[ωB97M-V//ωB97X-D3(BJ)] gas-phase dissociation YCl2(OMe)⁻ → YCl(OMe) + Cl⁻ (remark: not checked against measurements): 0 K dissociation energy = 2.77 eV